Calculated properties

Compound & System & Theory & Quadrupole coupling eQVzz/h of ⁶⁹Ga [MHz] & Net spin on the atom (in its Voronoi cell) [electrons] \\
\hline
α-gallium nitride & In-Cd pair (In_Ga–Cd_Ga), charge 0, spin 1/2, about Cs symmetry, nucleus: Ga with 4 N at 1.89 to 1.95 Å, 3.91 Å from the atom with the most spin, mean of 2 alike & DD-PBE0 on HSE06 geometries & -8.82 & -0.002 \\